Computed values

Task: estimate the r2SCAN0 result for elpasolite cesium sodium yttrium fluoride [Fm-3m].
Answer: calculated least direct gap 10.67 eV, density 4.49 g/cm³ and energy above competing phases -21 meV/atom

Task: estimate the HSE06 result for BaAgO2Cl [Fmmm].
Answer: calculated least direct gap 2.67 eV

Task: estimate the HSE06 result for FeSeS [P21/c].
Answer: calculated least direct gap 2.37 eV

Q: What does HSE06 give for Sr2SeCl2 [P-3m1]?
A: The calculated least direct gap is 4.70 eV.